DFT results

[r²SCAN+rVV10] 5-layer stack of H-MoTe2 in AbA BcB CaC BcB AbA stacking, site order: bottom to top, uppercase = anion (remark: not checked against measurements): vacuum-aligned CBM at fractional position 0.60 along Γ→K (top-side vacuum reference) = -3.923 eV, contribution of layer 1 from the bottom to the conduction band minimum = 14 %, contribution of layer 2 from the bottom to the conduction band minimum = 24 %, contribution of layer 3 from the bottom to the conduction band minimum = 22 %, contribution of layer 4 from the bottom to the conduction band minimum = 24 %, contribution of layer 5 from the bottom to the conduction band minimum = 14 %
[rev-vdW-DF2 with spin-orbit coupling] 5-layer MoSe2 in AbA CaC BcB CaC AbA stacking, site order: bottom to top, uppercase = anion (remark: not checked against measurements): vacuum-aligned CBM at fractional position 0.56 along Γ→K (top-side vacuum reference) = -4.386 eV, contribution of layer 1 from the bottom to the conduction band minimum = 6 %, contribution of layer 2 from the bottom to the conduction band minimum = 23 %, contribution of layer 3 from the bottom to the conduction band minimum = 42 %, contribution of layer 4 from the bottom to the conduction band minimum = 23 %, contribution of layer 5 from the bottom to the conduction band minimum = 6 %